First-principles data

| crystal | space group | functional | remark | harmonic average of the effective mass of holes over crystal directions [m_0] |
|---|---|---|---|---|
| monoclinic ZrSiO₄ | C2, no. 5 | GGA-PBE | doubtful | 2.325 |
| trigonal Rb₂PtC₂ | P3̄m1, no. 164 | r²SCAN | doubtful | 0.425 |